First-principles data

We ran optB88-vdW//rev-vdW-DF2 on the molybdenum (110) surface with adsorbed CH (cell cross-section 1.12 nm^2) and found that its average formation energy per adsorbed species at 0.9 per square nanometre, relative to CH₄ and H₂ in the gas phase is 0.21 eV, its average formation energy per adsorbed species at 3.6 per square nanometre, relative to CH₄ and H₂ in the gas phase is 0.16 eV, its average formation energy per adsorbed species at 5.3 per square nanometre, relative to CH₄ and H₂ in the gas phase is 0.35 eV, its average formation energy per adsorbed species at 7.1 per square nanometre, relative to CH₄ and H₂ in the gas phase is 0.43 eV, its average formation energy per adsorbed species at 8.9 per square nanometre, relative to CH₄ and H₂ in the gas phase is 0.58 eV and its average formation energy per adsorbed species at 10.7 per square nanometre, relative to CH₄ and H₂ in the gas phase is 0.71 eV.

We ran rev-vdW-DF2 on tetragonal MoSi₂(112) slab with Si termination and a CH₃O adsorbate layer (cell cross-section 1.24 nm^2) (remark: not checked against measurements; the surface itself rearranges) and found that its average formation energy per adsorbate at a coverage of 6.5 nm⁻², relative to gas-phase CH₄, H₂O and H₂ is -0.10 eV, its average formation energy per adsorbate at a coverage of 7.3 nm⁻², relative to gas-phase CH₄, H₂O and H₂ is -0.03 eV and its average formation energy per adsorbate at a coverage of 9.7 nm⁻², relative to gas-phase CH₄, H₂O and H₂ is 0.20 eV.

When SiH₃-covered Co/Si-terminated CoSi₂(110) (cell cross-section 1.21 nm^2) is calculated with rev-vdW-DF2 (remark: not checked against measurements), the average formation energy per adsorbed species at 6.6 per square nanometre, relative to SiH₄ and H₂ in the gas phase is -0.75 eV, the average formation energy per adsorbed species at 7.4 per square nanometre, relative to SiH₄ and H₂ in the gas phase is -0.57 eV, the average formation energy per adsorbed species at 8.2 per square nanometre, relative to SiH₄ and H₂ in the gas phase is -0.42 eV and the average formation energy per adsorbed species at 9.9 per square nanometre, relative to SiH₄ and H₂ in the gas phase is -0.09 eV.

We ran RPBE//rev-vdW-DF2 on an atomic O adlayer on Si-terminated C49-TiSi₂(021) (a < c < b) (cell cross-section 1.36 nm^2) (remark: not checked against measurements; lies above a mixture of thinner and denser layers in rev-vdW-DF2) and found that its average formation energy per adsorbate with respect to O₂ gas, 5.9 adsorbates/nm² is -3.23 eV and its average formation energy per adsorbate with respect to O₂ gas, 7.4 adsorbates/nm² is -3.17 eV.

When B/Co(0001) adlayer system with atomic B (cell cross-section 0.85 nm^2) is calculated with r2SCAN+rVV10//rev-vdW-DF2 (remark: not checked against measurements; the surface itself rearranges; at best metastable in rev-vdW-DF2; lies above a mixture of thinner and denser layers in rev-vdW-DF2; its magnetic state may differ from rev-vdW-DF2's; may be far too high, as forms that rebuild the surface were set aside), the average formation energy per adsorbed species at 11.8 per square nanometre, relative to BH₃ and H₂ in the gas phase is -0.86 eV.

We ran RPBE//rev-vdW-DF2 on adsorbed layer of N atoms on Al-terminated theta-CuAl₂(001) (cell cross-section 1.46 nm^2) (remark: not checked against measurements; the surface itself rearranges; lies above a mixture of thinner and denser layers in rev-vdW-DF2) and found that its average formation energy per adsorbate with respect to N₂ gas, 2.7 adsorbates/nm² is -1.26 eV, its average formation energy per adsorbate with respect to N₂ gas, 5.5 adsorbates/nm² is -1.29 eV, its average formation energy per adsorbate with respect to N₂ gas, 8.2 adsorbates/nm² is -1.29 eV, its average formation energy per adsorbate with respect to N₂ gas, 11.6 adsorbates/nm² is -1.15 eV, its average formation energy per adsorbate with respect to N₂ gas, 12.3 adsorbates/nm² is -1.06 eV and its average formation energy per adsorbate with respect to N₂ gas, 13.0 adsorbates/nm² is -1.01 eV.

When an adlayer of RuCp on Ru(0001) (cell cross-section 1.59 nm^2) is calculated with RPBE//rev-vdW-DF2 (remark: not checked against measurements; a forced packing, past saturation), the average formation energy per adsorbate with respect to solid Ru, CH₄ gas and H₂ gas, 5.0 adsorbates/nm² is 7.64 eV.

We ran r2SCAN+rVV10//rev-vdW-DF2 on an adlayer of CHC on Ru/Si-terminated CsCl-type RuSi(110) (0.97 nm² cell) (remark: not checked against measurements; the surface itself rearranges) and found that its average formation energy per adsorbed species at 11.3 per square nanometre, relative to CH₄ and H₂ in the gas phase is 4.62 eV.

We ran optB88-vdW//rev-vdW-DF2 on an adlayer of TiCp on Al-terminated Al3Ti(110) (1.4 nm² cell) (remark: not checked against measurements) and found that its average formation energy per adsorbate with respect to solid Ti, CH₄ gas and H₂ gas, 0.7 adsorbates/nm² is 3.93 eV, its average formation energy per adsorbate with respect to solid Ti, CH₄ gas and H₂ gas, 2.1 adsorbates/nm² is 3.94 eV, its average formation energy per adsorbate with respect to solid Ti, CH₄ gas and H₂ gas, 2.9 adsorbates/nm² is 3.92 eV and its average formation energy per adsorbate with respect to solid Ti, CH₄ gas and H₂ gas, 3.6 adsorbates/nm² is 4.13 eV.

We ran rev-vdW-DF2 on an adlayer of iPr-amd on Ni/Si-terminated NiSi(010) (axes b < a < c) (1.73 nm² cell, iPr-amd: N,N'-diisopropylacetamidinate) (remark: not checked against measurements) and found that its average formation energy per adsorbate at a coverage of 0.6 nm⁻², relative to gas-phase CH₄, NH₃ and H₂ is 4.45 eV, its average formation energy per adsorbate at a coverage of 1.2 nm⁻², relative to gas-phase CH₄, NH₃ and H₂ is 4.58 eV and its average formation energy per adsorbate at a coverage of 1.7 nm⁻², relative to gas-phase CH₄, NH₃ and H₂ is 4.89 eV.

We ran r2SCAN+rVV10//rev-vdW-DF2 on an adlayer of atomic N on Rh(211) (1.07 nm² cell) (remark: the surface itself rearranges; the slab's lower magnetic state isn't used) and found that its average formation energy per adsorbate with respect to N₂ gas, 9.4 adsorbates/nm² is -0.18 eV, its average formation energy per adsorbate with respect to N₂ gas, 13.1 adsorbates/nm² is 0.22 eV and its average formation energy per adsorbate with respect to N₂ gas, 18.7 adsorbates/nm² is 0.68 eV.

We ran RPBE//rev-vdW-DF2 on an adlayer of Al(CH3) on Al/Ir-terminated IrAl(110) (1.02 nm² cell) (remark: not checked against measurements; at best metastable in rev-vdW-DF2; a forced packing, past saturation) and found that its average formation energy per adsorbate with respect to solid Al, CH₄ gas and H₂ gas, 11.7 adsorbates/nm² is 0.86 eV.

We ran r2SCAN+rVV10//rev-vdW-DF2 on an overlayer of SiF on Si-terminated HfSi(210) (b < c < a setting) (cell cross-section 1.07 nm^2) (remark: not checked against measurements; lies above a mixture of thinner and denser layers in rev-vdW-DF2) and found that its average formation energy per adsorbate at a coverage of 1.9 nm⁻², relative to gas-phase HF, SiH₄ and H₂ is -1.39 eV and its average formation energy per adsorbate at a coverage of 5.6 nm⁻², relative to gas-phase HF, SiH₄ and H₂ is -1.46 eV.

We ran rev-vdW-DF2 on an adlayer of NH2 on Si-terminated NbSi2(10-12) (1.53 nm² cell) (remark: not checked against measurements; the surface itself rearranges; at best metastable in rev-vdW-DF2; may be far too high, as forms that rebuild the surface were set aside) and found that its average formation energy per adsorbed species at 14.3 per square nanometre, relative to NH₃ and H₂ in the gas phase is -0.33 eV.

We ran optB88-vdW//rev-vdW-DF2 on the iridium (211) surface with adsorbed CN (cell cross-section 1.09 nm^2) and found that its average formation energy per adsorbate at a coverage of 0.9 nm⁻², relative to gas-phase CH₄, NH₃ and H₂ is 1.66 eV, its average formation energy per adsorbate at a coverage of 2.7 nm⁻², relative to gas-phase CH₄, NH₃ and H₂ is 1.66 eV, its average formation energy per adsorbate at a coverage of 4.6 nm⁻², relative to gas-phase CH₄, NH₃ and H₂ is 1.92 eV, its average formation energy per adsorbate at a coverage of 5.5 nm⁻², relative to gas-phase CH₄, NH₃ and H₂ is 2.00 eV, its average formation energy per adsorbate at a coverage of 6.4 nm⁻², relative to gas-phase CH₄, NH₃ and H₂ is 2.08 eV and its average formation energy per adsorbate at a coverage of 8.2 nm⁻², relative to gas-phase CH₄, NH₃ and H₂ is 2.21 eV.

We ran rev-vdW-DF2 on an adlayer of HfCp on Hf/N-terminated HfN(100) (cell cross-section 1.03 nm^2) (remark: not checked against measurements; lies above a mixture of thinner and denser layers in rev-vdW-DF2) and found that its average formation energy per adsorbate with respect to solid Hf, CH₄ gas and H₂ gas, 1.9 adsorbates/nm² is 4.64 eV and its average formation energy per adsorbate with respect to solid Hf, CH₄ gas and H₂ gas, 2.9 adsorbates/nm² is 4.31 eV.

When the NH adlayer on the Al-terminated Al₃Ta(110) surface (cell cross-section 1.4 nm^2) is calculated with optB88-vdW//rev-vdW-DF2 (remark: not checked against measurements; the surface itself rearranges), the average formation energy per adsorbed species at 10.8 per square nanometre, relative to NH₃ and H₂ in the gas phase is -0.81 eV, the average formation energy per adsorbed species at 12.9 per square nanometre, relative to NH₃ and H₂ in the gas phase is -0.74 eV and the average formation energy per adsorbed species at 15.1 per square nanometre, relative to NH₃ and H₂ in the gas phase is -0.70 eV.